First-principles data

Crystal & Case & Method & Remark & Shortest C–H bond length [Å] & C-H bond length (max) [Å] & C-N bond distance [Å] & Distance from C to the nearest surface Mo atom [Å] & Maximum bond length r$_{max}$(C–Mo_surf) [Å] & Height above the topmost non-hydrogen atom of the adsorbate-free surface [Å] \\
\hline
adsorbate-free Mo(110) & C atom (in C2H5N; bonded to 2 H and N, and to 3 Mo of the surface) of the adsorbed product of the step NMe2* → MeN=CH2* + H* (earlier: NMe2 is adsorbed alone), coverage = 0.89/nm2 & r²SCAN+rVV10 & the product may have lower forms & 1.10 & 1.15 & 1.45 & 2.30 & 2.50 & 1.8 \\